First-principles data

| Compound | Symmetry | Case | expt. | Method | Work function [eV] |
|---|---|---|---|---|---|
| NiSi2 | Fm-3m | (111) surface, 12.6 Å film | NiSi2 (Fm-3m): work function = 5.03 eV | DFT-r2SCAN | 4.70 |
| tetragonal Hf₃C₂N (001) surface | I4/mmm | 13.7-Å-thick slab | - | DFT-PBEsol | 3.28 |
| trigonal Ga₂AlSb₃ (112̄0) surface | P3m1 | 6.5-Å-thick slab | - | PBEsol+D3(BJ) | 4.60 |
| WC-type NbN (112̄0) surface | - | 10.3-Å-thick slab | NbN (phase not stated): work function = 3.92 eV | r²SCAN+SOC | 4.11 |